Computed values

binary-encounter-Bethe (BEB) theory on Hartree-Fock orbitals with an ωB97M-V threshold run on gaseous Si(allyl)Cl3, name: (allyl)trichlorosilane (remark: this method missed its lab check) finished: peak total electron-impact ionization cross section = 18.3 Å²
binary-encounter-Bethe (BEB) theory on Hartree-Fock orbitals with an ωB97M-V threshold run on gaseous Ge(NMe2)4, name: tetrakis(dimethylamino)germane (remark: this method missed its lab check) finished: peak total electron-impact ionization cross section = 34.1 Å²
binary-encounter-Bethe (BEB) theory on G0W0 levels//ωB97X-D3(BJ) run on gaseous AlMe(NHtBu), name: (tert-butylamido)(methyl)aluminium (remark: this method missed its lab check) finished: peak total electron-impact ionization cross section = 21.3 Å²
binary-encounter-Bethe (BEB) theory on G0W0 levels//ωB97X-D3(BJ) run on gaseous Ta(NtBu)(NH2)3, name: triamido(tert-butylimido)tantalum (remark: not checked against measurements) finished: peak total electron-impact ionization cross section = 28.8 Å², electron energy at the peak of the ionization cross section = 72 eV
binary-encounter-Bethe (BEB) theory on Hartree-Fock orbitals with an ωB97M-V threshold run on gaseous In(NCO)3, name: tris(isocyanato)indium (remark: this method missed its lab check) finished: peak total electron-impact ionization cross section = 14.9 Å²
binary-encounter-Bethe (BEB) theory on G0W0 levels//ωB97X-D3(BJ) run on gaseous InMe(SiH3), name: methyl(silyl)indium (remark: this method missed its lab check) finished: peak total electron-impact ionization cross section = 13.2 Å²
binary-encounter-Bethe (BEB) theory on G0W0 levels//ωB97X-D3(BJ) run on gaseous Al(O)Me, name: methyloxoaluminium (remark: this method missed its lab check) finished: peak total electron-impact ionization cross section = 8.33 Å²
binary-encounter-Bethe (BEB) theory on Hartree-Fock orbitals with an ωB97M-V threshold run on gaseous Si(allyl)F3, name: (allyl)trifluorosilane (remark: this method missed its lab check) finished: peak total electron-impact ionization cross section = 11.4 Å²
binary-encounter-Bethe (BEB) theory on G0W0 levels//ωB97X-D3(BJ) run on gaseous Ir(allyl)(CO), name: (allyl)(carbonyl)iridium (remark: not checked against measurements) finished: peak total electron-impact ionization cross section = 19.5 Å², electron energy at the peak of the ionization cross section = 72 eV
binary-encounter-Bethe (BEB) theory on Hartree-Fock orbitals with an ωB97M-V threshold run on gaseous Cr(CO)5(OH2), name: aquapentacarbonylchromium (remark: not checked against measurements; its ionization threshold is unsure) finished: peak total electron-impact ionization cross section = 19.1 Å², electron energy at the peak of the ionization cross section = 98 eV
binary-encounter-Bethe (BEB) theory on Hartree-Fock orbitals with an ωB97M-V threshold run on gaseous AlCl(NMe3), name: chloro(trimethylamine)aluminium (remark: this method missed its lab check) finished: peak total electron-impact ionization cross section = 16.9 Å²
binary-encounter-Bethe (BEB) theory on G0W0 levels//ωB97X-D3(BJ) run on gaseous Si(NHMe), name: (methylamido)silicon (remark: this method missed its lab check) finished: peak total electron-impact ionization cross section = 9.69 Å²
binary-encounter-Bethe (BEB) theory on G0W0 levels//ωB97X-D3(BJ) run on gaseous SiH2=NH, name: silanimine (remark: this method missed its lab check) finished: peak total electron-impact ionization cross section = 6.70 Å²
binary-encounter-Bethe (BEB) theory on G0W0 levels//ωB97X-D3(BJ) run on gaseous SnH3(OSiMe3), name: trihydrido(trimethylsiloxo)tin (remark: this method missed its lab check) finished: peak total electron-impact ionization cross section = 19.7 Å²
binary-encounter-Bethe (BEB) theory on G0W0 levels//ωB97X-D3(BJ) run on gaseous Ni(CO)3(CNMe), name: tricarbonyl(methyl isocyanide)nickel (remark: not checked against measurements) finished: peak total electron-impact ionization cross section = 19.9 Å², electron energy at the peak of the ionization cross section = 96 eV
binary-encounter-Bethe (BEB) theory on G0W0 levels//ωB97X-D3(BJ) run on gaseous TaFCl4, name: tetrachlorofluorotantalum (remark: not checked against measurements) finished: peak total electron-impact ionization cross section = 18.1 Å², electron energy at the peak of the ionization cross section = 75 eV